Simulation summary

Nb in place of Li at the 180° domain wall on (11-20) in R3c LiTaO3, the Y wall, charge +4, defect at (0.25, 0.25, 0.25) of the non-polar parent's rhombohedral cell, one defect per 81 Å² of wall by r²SCAN+rVV10 (remark: not checked against measurements; the periodic cell distorts the wall's potential step; uncorrected for its images' field, which can attract the wall) => ΔE‡ of the domain-wall step through the defect, easier direction 1.050 eV, energy barrier for the domain wall to step through the defect in the harder direction 1.069 eV, overall energy barrier for the domain wall to pass the defect, easier direction 1.069 eV, Ea for domain-wall motion past the defect (overall, hard direction) 1.113 eV
hydrogen transfer from adsorbed Ta(NH)Cl4 to the N-terminated ε-TaN(10-11) surface to form adsorbed TaNCl4 by harmonic transition-state theory on RPBE//rev-vdW-DF2 (remark: the barrier may be far too high, as the path may not begin at the reactant's lowest pose) => lg(k_rev/s⁻¹) at 300 °C, site-normalised, unit coverages -4.8
ligand redistribution TiCl4(g) + Al(CH3)3(g) → Ti(CH3)Cl3(g) + Al(CH3)2Cl(g) by ωB97M-V//ωB97X-D3(BJ) (remark: not checked against measurements) => 298 K enthalpy of the transition structure for elementary step 2 of 2 on the singlet PES relative to infinitely separated reactants -22.8 kJ/mol
H-passivated Si0.5Ge0.5(100)-2×1 surface with one H atom per dimer atom, gain peak (mostly the symmetric C-H stretch of CH3 bonded to Si) in the infrared difference spectrum (after less before, reacting groups only, field normal to the surface, 20 cm-1 line width) of the step Si-H* + SiMe3(NMe2) → Si-SiMe3* + HNMe2, 1.2 nm² per periodic cell by r²SCAN+rVV10 (remark: not checked against measurements; this method's intensities are noisy on Si and Ge, and weak ones by twofold or more; one random arrangement of the alloy; the product may have lower forms) => IR intensity gain per cell, expressed as a single line of equal peak height 7.5 km/mol
solid Al(C4H14BN2)2H (C4H14BN2 has SMILES CN(C)[BH2-]N(C)C), molecular crystal, space group Pnn2, 2 formula units per primitive cell, an ordered model of a disordered crystal by rev-vdW-DF2 (remark: this method missed its lab check on differences between like compounds; probably too high, as the crystal has no thermal expansion or disorder) => molar entropy of sublimation at T = 298 K and p = 1 bar 195 J/(mol K)
amorphous HfO2 with 6.7 OH per nm², reaction O-[C4H12NSi]* + HfCp2Cl2 → O-Hf(C5H5)2Cl* + [C4H12NSi]Cl (HfCp2Cl2 = dichlorobis(cyclopentadienyl)hafnium) at a full inhibitor layer of bis(dimethylamino)dimethylsilane (bound by SiMe2(NMe2)2 + H* → SiC4H12N* + C2H7N; 1.7 per nm²), 1.19 nm² cell, gas at 10 Pa by transition-state theory on HSE06-D3(BJ)//r²SCAN+rVV10 (remark: not checked against measurements; from a constrained structure, not a true saddle; one patch of a glass that a learned potential made; with estimated vibrations) => log10 of the surface reaction rate constant relative to the adsorbed state, k in s⁻¹, T = 250 °C -24.4
reaction Rh(C2H4)2(Cp)* + H* → Rh(C2H4)2* + CpH* on Rh(111) by optB88-vdW//rev-vdW-DF2 (remark: this method puts whole depositions too far uphill) => reaction energy at infinite separation of the adsorbed species -1.32 eV
single In_Si defect 0.5 Å beneath the Si-terminated t-MoSi2(112) surface by BEEF-vdW on rescaled rev-vdW-DF2 geometries (remark: the same calculation in rev-vdW-DF2 missed its lab check on pure metals) => reaction energy of In-for-Si substitution by InH3 gas, with 3/2 H2(g) and solid Si as by-products -1.72 eV, segregation energy ΔE_seg referenced to a like site 4.4 Å beneath the surface (negative values favour this site) -2.10 eV
reaction HiPr-amd* → iPr-amd* + H* on Al-terminated θ-CuAl2(001), HiPr-amd: N,N'-diisopropylacetamidine, iPr-amd: N,N'-diisopropylacetamidinate by RPBE//rev-vdW-DF2 (remark: not checked against measurements) => reaction energy at infinite separation of the adsorbed species -0.58 eV
Al on Si's site in a stack of amorphous SiO2 between Mo(110) electrodes with 1.8 more O per nm², 3.2 Å from the electrode's outer plane at interface 1, in the amorphous SiO2, at a site bonded to 4 O, 8.9×10¹³ per cm² by DFT-HSE06 (remark: one site in one model; includes a wider rearrangement of the stack; only its sign was checked against measurements) => change in electron barrier height, ΔΦB,n (positive = higher EWF) 0.25 eV
Sb(OH)(H2O)4²⁺ (aq), five-coordinate, distorted square pyramid, S = 0 by ωB97M-V/SMD//B3LYP-D4 with no outer waters => HOMO level -11.004 eV, energy of the lowest unoccupied molecular orbital (which may be diffuse) 0.456 eV, continuum solvation energy -979.3 kJ/mol, magnitude of the dipole moment with the center of mass as origin 2.22 D
amorphous In-Ga-Zn oxide (In:Ga:Zn = 1:1:2), O atom (bonded to 3 In and 1 Zn; 2.79 Å from the defect) at an O vacancy holding two H (charge +2; as one H on metal and a hydroxyl; the missing O was bonded to 3 In and 1 Zn; nearest metals Zn at 1.9 Å, In at 2.0 Å, In at 2.3 Å, In at 2.9 Å and Zn at 3.7 Å) by LAK on r²SCAN geometries (remark: such values missed their lab check; a learned potential made the glass) => oxygen-17 quadrupolar coupling C_Q 2.90 MHz
Sc,Nb-codoped polar orthorhombic ZrO2 (Pca2₁) with 12.5% Sc and 12.5% Nb on the cation sites, unstressed, one Zr24Sc4Nb4O64 SQS, uniform polarization inversion, SA-type oxygen displacement across the cation planes, Pbcm structure on the path by DFT-r2SCAN (remark: not checked against measurements) => ferroelectric switching barrier 130.4 meV per formula unit, total energy change on polarization reversal with the dopant configuration frozen 1.4 meV per formula unit, spontaneous polarisation along c, taken as half the switched charge 68.7 μC/cm2
vacant O site in a metal–insulator–metal structure of orthorhombic Hf0.5Zr0.5O2 and (111)-oriented TiN electrodes with 5.6 extra O atoms per square nanometer, interface 1, 1.5 Å from the electrode's outermost plane, site bonded to 2 Hf and 3 Ti, 6.3×10¹³ /cm² by DFT-HSE06 (remark: one site in one model; the defect moves or rebonds away from this site; run without spin; only its sign was checked against measurements) => change in electron barrier height, ΔΦB,n (positive = higher EWF) 0.17 eV
acetylacetone (enol) adsorbed on Si(100)-(2×1), with one OH and one H on each dimer, and every OH on the same side of the row, coverage 0.85 per nm², reacted: 1 of its O on 1 Si, 1 of its C on 1 Si, inserted into a surface bond, and in the surface 1 Si-Si bond opened by ωB97M-V//r²SCAN+rVV10 (remark: not checked against measurements; other products may be lower) => reactive adsorption energy from the gas (negative if exothermic) -1.53 eV
amorphous mixed oxide of indium, gallium and zinc in the atomic proportions 4:1:1, O atom (bonded to 2 In and 1 Ga; 2.70 Å from the defect) at interstitial H (charge +1; as a hydroxyl; nearest metals Ga at 2.4 Å, In at 2.7 Å, In at 2.7 Å, Ga at 2.9 Å and Ga at 3.1 Å) by HSE06 on r²SCAN geometries (remark: such values missed their lab check; a learned potential made the glass) => oxygen-17 quadrupolar coupling C_Q 5.10 MHz
layer-ordered wurtzite AlN with La on 25% of cation sites, all in every second (0001) cation layer, relaxed lattice, Al36La12N48 simulation cell, single ferroelectric domain by DFT-PBEsol (remark: the same calculation in r2SCAN+rVV10 missed its lab check) => piezoelectric strain constant d33 5.5 pm/V, piezoelectric strain constant d31 -2.8 pm/V, piezoelectric strain constant d15 -21.2 pm/V, clamped-film piezoelectric coefficient d33,f along c 3.45 pm/V
Al(CH3)2/NiAl(110) adsorption system (Al/Ni-terminated, 6.4 CH/nm² preadsorbed), slab cell with a surface area of 0.94 nm² by rev-vdW-DF2 (remark: this method missed its lab check on clean surfaces; the layer has a lower arrangement that the search missed) => formation energy relative to Al(s), CH4(g) and H2(g) -0.02 eV, E_ads − E_ads(clean surface), positive if weaker -0.23 eV
amorphous InGaZnO4, In atom (bonded to 5 O at 2.03 to 2.31 Å), defect-free, quenched sample 2 by LAK on r²SCAN geometries (remark: such values missed their lab check, which had only other elements; a learned potential made the glass) => quadrupole coupling constant C_Q of ¹¹⁵In -304 MHz
amorphous Al2O3 with 7.2 OH per nm², surface O atom (bonded to H and 2 Al; donating an H bond to O; 2.5 Å below the adsorbate-free surface's top heavy atom) beside intact adsorbed BCl3, coverage 0.90 per nm² by r²SCAN+rVV10 (remark: one small patch, and a learned potential made the glass; the surface is metastable, as it has a lower form; a bond of the surface opens) => bond length d(O-H) 1.00 Å, length of the shortest oxygen–aluminum bond 1.79 Å, longest O-Al bond distance 1.80 Å, H···acceptor distance of the hydrogen bond donated to O 1.74 Å
In-Zn-O in the amorphous phase (In:Zn at. ratio 1:3), Zn atom (bonded to 4 O; 3.68 Å from the defect) at interstitial H (charge -1; as a hydroxyl; nearest metals In at 2.4 Å, Zn at 2.5 Å, Zn at 2.6 Å, Zn at 2.8 Å and Zn at 2.9 Å) by HSE06 on r²SCAN geometries (remark: such values missed their lab check; a learned potential made the glass; it may ionize in a larger cell; metals trap two of the electrons, and in HSE06 such forms are almost never as stable as charge +1; includes a lasting rearrangement of the glass) => ⁶⁷Zn NQCC (C_Q) 15.7 MHz
anatase cell of 8 TiO2 units with yttrium replacing 1 of the titanium atoms and 1 H in the interstices, lowest-energy arrangement identified, zero stress, space group P1, ideal anatase setting with a ≤ b, monodomain, clamped (constant-strain) response at 0 K by r²SCAN+rVV10 with PBEsol's Born charges and ε∞ (remark: this method missed its lab check; functionals disagree over twofold along one direction; the cell is polar, so this may be a frozen ferroelectric's response) => smallest principal value of the zero-frequency dielectric tensor 23.8, intermediate principal value of the static permittivity tensor 41.1, largest eigenvalue of the static dielectric tensor 104
Mo(110) (clean surface), tricarbonyl(trimethylenemethane)ruthenium adsorbed on a full inhibitor layer of aniline (bound by aniline → C6H6N* + ½ H2; 2.6 per nm²), less one molecule per cell,, in-plane cell area 1.54 nm² by transition-state theory on r²SCAN+rVV10 (remark: not checked against measurements; the adsorbed molecule has taken so much charge that it has all but reacted; with estimated vibrations) => Arrhenius desorption activation energy of the intact molecule at 250 °C 5.48 eV, log10 of the pre-exponential factor for molecular desorption in s⁻¹ at 250 °C 19.8, log10 of the molecular desorption rate constant in s⁻¹ at 150 °C -45.5, log10 of the molecular desorption rate constant in s⁻¹ at 250 °C -33.0, log10 of the molecular desorption rate constant in s⁻¹ at 350 °C -24.5
zinc-blende BP (space group F-43m), As on B's site, neutral by r²SCAN + T-matrix (remark: not checked against measurements; rough, as its electronic state depends on the k-points) => ν_res for phonon scattering 3.5 THz